| formula | space group | expt. | method | result |
|---|---|---|---|---|
| KSi2N3 | Cmc21 | - | r2SCAN meta-GGA | volume 11 Å³/atom |
| TeO3 | P41 | TeO3 (α): density 5.07 g/cm³ | GGA-PBE | density 4.14 g/cm³; energy above competing phases 276 meV/atom; cohesive energy 3.45 eV/atom |
| scheelite-type silver(I) perrhenate | - | bulk modulus 31 GPa | r2SCAN+rVV10 | bulk modulus 57 GPa |
| CuPa2O6 | Immm | - | r2SCAN meta-GGA | magnetic moment 0.0 μB/atom |